Simulation summary

crystal  space group  case  observed  theory  result
Zn$_{7}$SSe$_{6}$  Imm2  -  -  Stillinger-Weber (force field)  softest optical mode frequency at q = 0 (negative if unstable) 49.35 cm-1
ordered W$_{0.25}$Mo$_{0.75}$S$_{2}$  P$\bar{6}$m2  -  -  PBE+D3(BJ)  softest optical mode frequency at q = 0 (negative if unstable) 21.80 cm-1
hexagonal La2O2S  P-3m1  +1.2% biaxial strain in the (11-20) plane  -  PET-OMat-S (machine-learned potential)  softest optical mode frequency at q = 0 (negative if unstable) 94.88 cm-1
LiMgPdHg  F-43m  -  -  PET-OMat-S (machine-learned potential)  softest optical mode frequency at q = 0 (negative if unstable) 112.3 cm-1
NbLuO$_{4}$  I4$_{1}$/amd  -  -  DFT-PBEsol  softest optical mode frequency at q = 0 (negative if unstable) 70.24 cm-1; average ε$_{∞}$ 4.128; static refractive index n(0) averaged over directions 2.032; birefringence (n$_{e}$ − n$_{o}$) 0.158
Eu$_{3}$O$_{2}$S  P$\bar{3}$m1  -  -  MACE-MPA-0 (machine-learned potential)  softest optical mode frequency at q = 0 (negative if unstable) 63.25 cm-1
In$_{3}$PSb$_{2}$  I$\bar{4}$m2  -  -  RPBE  softest optical mode frequency at q = 0 (negative if unstable) 38.61 cm-1
NbC  P$\bar{6}$m2  fixed WC cell  -  PET-OMat-S (machine-learned potential)  softest optical mode frequency at q = 0 (negative if unstable) 506.1 cm-1
ordered In$_{0.5}$Al$_{0.5}$P  P3m1  +2% biaxial (11$\bar{2}$0) strain at constant perpendicular cell length  -  DFT-PBEsol  softest optical mode frequency at q = 0 (negative if unstable) 76.94 cm-1
wurtzite AlN  P6$_{3}$mc  -  electronic permittivity 4.6, refractive index 2.15 (at 413.3 nm)  DFT-r2SCAN  softest optical mode frequency at q = 0 (negative if unstable) 249.5 cm-1; average ε$_{∞}$ 4.201; static refractive index n(0) averaged over directions 2.050; birefringence (n$_{e}$ − n$_{o}$) 0.046
hexagonal VB$_{2}$  -  -2% equibiaxial strain in (0001)  -  DFT-PBE  softest optical mode frequency at q = 0 (negative if unstable) 483.9 cm-1
Hg$_{2}$AsF  R3m  -  -  PET-MAD-S 1.6 (machine-learned potential)  softest optical mode frequency at q = 0 (negative if unstable) 17.54 cm-1